compound; symmetry; functional; phonon-limited mean free path of electrons at 300 K [nm]; phonon-limited resistivity at 300 K [μΩ cm]
MnFe2B4; Immm; phonons alone in PBEsol, with the spins held in order, at 300 K; 2.3; 77.20